Computed values

When atomic F on Si-terminated Mo<sub>3</sub>Si(110) with 17.7 F per nm² preadsorbed (lateral cell area: 1.35 nm²) is calculated with rev-vdW-DF2 (remark: the surface itself rearranges; the layer rearranges into a higher form than its reference, and a lower one may exist), the nearest surface Si distance from adsorbate F is 1.71 Å and the nearest surface Mo distance from adsorbate F is 2.18 Å.